Simulation summary

- VSi19CN29H10 (space group P1): hybrid DFT (HSE06) calculated bandgap 1.73 eV
- Ti2TaVN6 (space group P-4m2): DFT (r2SCAN) maximum local magnetic moment 1.42 μ_B, saturation magnetization 0.00 T, absolute value of the spin polarization at E_F 0.00 %, energy by which FM order is favored over the best competing order -100 meV per magnetic atom
- ThCo2Tl (space group Pmma): DFT (r2SCAN) maximum local magnetic moment 1.77 μ_B, saturation magnetization 0.00 T, absolute value of the spin polarization at E_F 0.00 %, energy by which FM order is favored over the best competing order -16 meV per magnetic atom
- KFeO2 (space group R3): DFT (r2SCAN) magnetic moment 0.00 μB per atom
- IrSi2 (space group Fm-3m): the relaxation of a second structure type (r2SCAN) calculated E_g^KS(rutile phase) − E_g^KS(initial phase) 0.00 eV, volumetric change ΔV/V on conversion to the rutile-type polymorph 19.8 %
- Ca2Sb2O7 (space group Imma): DFT (r2SCAN) formation enthalpy -2.36 eV per atom
- Ag2TiSnO6 (space group P2/m): r2SCAN+rVV10 maximum local magnetic moment 0.38 μ_B, saturation magnetization 0.00 T
- Ga2SiO5 (space group P-1): DFT (r2SCAN) ρ 5.12 g cm⁻³, energy relative to the most stable decomposition products 25 meV atom⁻¹, cohesive energy E_c 5.48 eV per atom
- Ga2GeO5 (space group Pnnm): DFT (r2SCAN) bulk modulus B_0 132 GPa
- Au2WSiTe5 (space group P-1): r2SCAN+rVV10 ρ 8.18 g cm⁻³, energy relative to the most stable decomposition products 138 meV atom⁻¹, cohesive energy E_c 3.69 eV per atom, D(E_F) 0.19 per eV per atom
- Mg5CBi2 (space group Cmcm): r2SCAN+rVV10 formation enthalpy -0.15 eV per atom
- YSn2TaN4 (space group P1): r2SCAN+rVV10 magnetic moment 0.00 μB per atom
- SrAuGe (space group I41md): DFT (r2SCAN) volume per atom 25.1 Å³ per atom
- MgSi5 (space group P21/m): DFT (r2SCAN) volume per atom 19.4 Å³ per atom
- AuGeSe3 (space group P-1): r2SCAN+rVV10 ρ 6.25 g cm⁻³, energy relative to the most stable decomposition products 62 meV atom⁻¹, cohesive energy E_c 3.35 eV per atom
- TaCr2C2P (space group P63/mmc): DFT (r2SCAN) energy by which FM order is favored over the best competing order 29 meV per magnetic atom
- GaNbSbO5 (space group P21/c): r2SCAN+rVV10 formation enthalpy -2.21 eV per atom
- In5AlO4 (space group P4/nmm): DFT (r2SCAN) formation enthalpy -1.43 eV per atom
- Ta5N3 (space group Cmc21): DFT (r2SCAN) formation enthalpy -1.08 eV per atom
- Ca2FeNbO6 (space group P1): DFT (r2SCAN) ρ 4.61 g cm⁻³, energy relative to the most stable decomposition products 15 meV atom⁻¹, cohesive energy E_c 6.08 eV per atom
- Sn2TcO6 (space group P-31m): DFT (r2SCAN) magnetic moment 0.00 μB per atom
- MgAl3GeN5 (space group Pc): DFT (r2SCAN) formation enthalpy -1.26 eV per atom
- Ti15Mn8Co8Ga (space group I4mm): DFT (r2SCAN) volume per atom 13.0 Å³ per atom
- Be4SiN4 (space group Pmm2): DFT (r2SCAN) shear modulus 199 GPa, modulus of elasticity 465 GPa